First-principles data

At the DFT-PBEsol level, Mg<sub>2</sub>LaZnAs<sub>3</sub> (P6<sub>3</sub>/mmc) (on the lattice of Mg2LaZnP3) (remark: doubtful: the gap is so narrow that the bands may be inverted) shows a hole mass (harmonic mean over directions) of 0.188 m_e.
According to SevenNet-l3i5 (machine-learned potential), Sm6TaO12 (R-3) has a shear modulus (Hill average) of 57.14 GPa, a Young's modulus (Hill average) of 149.8 GPa, an elastic constant C11 of 210.2 GPa, an elastic constant C12 of 104.2 GPa, an elastic constant C13 of 84.12 GPa and an elastic constant C33 of 224.3 GPa.